Simulation summary

molybdenum by GGA-PBE -> density of states within about 0.2 eV of the Fermi energy 0.617 states/eV per atom, mean magnitude of the group velocity on the Fermi surface 7.960 10⁵ m/s
Hf6C5(1 1 0) slab in C2/m, monoclinic, film 4.7 angstroms in thickness by GGA-PBEsol -> density of states within about 0.2 eV of the Fermi energy 0.703 states/eV per atom
orthorhombic iron tetraboride(0 1 0) slab, film 7.9 angstroms in thickness by GGA-PBE (remark: doubtful) -> density of states within about 0.2 eV of the Fermi energy 0.363 states/eV per atom
Ga2PSb in P3m1, trigonal by GGA-PBE -> density of states within about 0.2 eV of the Fermi energy 0.057 states/eV per atom
RuVO4 in Cmmm, orthorhombic by GGA-PBEsol -> density of states within about 0.2 eV of the Fermi energy 0.576 states/eV per atom
AuAgAl in R3m, rhombohedral by DFT-LDA -> density of states within about 0.2 eV of the Fermi energy 0.254 states/eV per atom, mean magnitude of the group velocity on the Fermi surface 10.47 10⁵ m/s
Pt2Ni3, (100)-oriented slab, slab thickness ca. 8 Å, Miller indices {211} in the underlying cubic lattice, Au substitution at the outermost Pt positions by DFT-LDA -> density of states within about 0.2 eV of the Fermi energy 1.572 states/eV per atom, near-EF spin polarization -71.14 %, maximum local spin moment 0.709 Bohr magnetons
eta-AuSn4 in Ccce by GGA-PBEsol -> density of states within about 0.2 eV of the Fermi energy 0.455 states/eV per atom
fluorite-type Al2Cu by GGA-PBE -> density of states within about 0.2 eV of the Fermi energy 0.287 states/eV per atom, mean magnitude of the group velocity on the Fermi surface 11.38 10⁵ m/s
WPb2 in P6222, (0001) surface, 7.6 Å film by GGA-PBE -> density of states within about 0.2 eV of the Fermi energy 1.317 states/eV per atom
rock-salt TaC in Fm-3m by GGA-PBE -> density of states within about 0.2 eV of the Fermi energy 0.320 states/eV per atom, mean magnitude of the group velocity on the Fermi surface 9.474 10⁵ m/s
TiTaWMo in Cmm2, (010) surface, 4.5 Å film by DFT-LDA -> density of states within about 0.2 eV of the Fermi energy 1.055 states/eV per atom
CaLi2, (10-10) film, about 11 Å thick, with Sr for the outermost Ca by GGA-PBE -> density of states within about 0.2 eV of the Fermi energy 0.723 states/eV per atom
palladium by DFT-LDA -> density of states within about 0.2 eV of the Fermi energy 2.265 states/eV per atom, mean magnitude of the group velocity on the Fermi surface 2.822 10⁵ m/s
rock salt lanthanum antimonide(0 0 1) slab in Fm-3m, cubic, film 16.4 angstroms in thickness by GGA-PBEsol (remark: doubtful) -> density of states within about 0.2 eV of the Fermi energy 0.124 states/eV per atom
PdNi3 in Pmmn, orthorhombic by DFT-LDA -> density of states within about 0.2 eV of the Fermi energy 1.939 states/eV per atom, near-EF spin polarization -82.28 %, maximum local spin moment 0.677 Bohr magnetons
TaTiC2(1 1 0) slab in P4/mmm, tetragonal, film 8.8 angstroms in thickness by GGA-PBEsol -> density of states within about 0.2 eV of the Fermi energy 0.226 states/eV per atom
NiSnSb2 in R3m, (11-20) surface, 4.2 Å film by GGA-PBEsol -> density of states within about 0.2 eV of the Fermi energy 0.926 states/eV per atom
ScNb(11-20) slab in P-6m2, hexagonal, film 9.2 angstroms in thickness by PBEsol+SOC -> density of states within about 0.2 eV of the Fermi energy 1.355 states/eV per atom
PtCu2(11-20) slab in P-3m1, trigonal, film 6.7 angstroms in thickness by GGA-PBE -> density of states within about 0.2 eV of the Fermi energy 0.633 states/eV per atom
Ni2GaSb(1 0 0) slab in Pmn2_1, orthorhombic, film 3.7 angstroms in thickness by GGA-PBEsol -> density of states within about 0.2 eV of the Fermi energy 0.705 states/eV per atom
Li9Al4(1 0 0) slab in P-1, triclinic, film 4.3 angstroms in thickness by GGA-PBE -> density of states within about 0.2 eV of the Fermi energy 0.437 states/eV per atom
Pb2CGe(11-20) slab in R3m, rhombohedral, film 8.1 angstroms in thickness by GGA-PBEsol (remark: doubtful: the cells may differ in a second way, such as a distortion that only some of them made, so their differences needn't come from the stated change) -> density of states within about 0.2 eV of the Fermi energy 0.329 states/eV per atom
TiMoNi4(1 1 0) slab in C2/m, monoclinic, film 7.5 angstroms in thickness by GGA-PBE -> density of states within about 0.2 eV of the Fermi energy 0.938 states/eV per atom
tungsten digermanide(0 0 1) slab in I4/mmm, tetragonal, film 16.4 angstroms in thickness by GGA-PBEsol -> density of states within about 0.2 eV of the Fermi energy 0.624 states/eV per atom
fluorite-type titanium hydride(1 1 0) slab, film 13.9 angstroms in thickness by AM05 -> density of states within about 0.2 eV of the Fermi energy 0.532 states/eV per atom
TaW in Cmmm, (010) surface, 6.9 Å film by DFT-LDA -> density of states within about 0.2 eV of the Fermi energy 0.929 states/eV per atom
WMo in Cmmm by rev-vdW-DF2 -> density of states within about 0.2 eV of the Fermi energy 0.552 states/eV per atom
ZrTiCoSi2 in I-4m2, tetragonal by GGA-PBEsol -> density of states within about 0.2 eV of the Fermi energy 0.960 states/eV per atom, near-EF spin polarization 31.86 %, maximum local spin moment 0.588 Bohr magnetons
Pt2GeSi, (100) film, about 7 Å thick (on the ordered crystal's own axes) by GGA-PBE -> density of states within about 0.2 eV of the Fermi energy 0.413 states/eV per atom
VCoSi in Pnma, (100) surface, 11.8 Å film by MS2 -> density of states within about 0.2 eV of the Fermi energy 0.578 states/eV per atom
Sn4As3(10-11) slab in R-3m, rhombohedral, film 7.2 angstroms in thickness by r²SCAN -> density of states within about 0.2 eV of the Fermi energy 0.267 states/eV per atom